{"formula": "monoclinic Sr₃Ca₃Sn₁₀", "sg": "#5", "xc": "LAK", "remark": "doubtful: it includes the strain energy of another functional's geometry", "mixing energy relative to Sr₃Sn₅ and Ca₃Sn₅ in the Cmcm structure [meV/atom]": 16.73}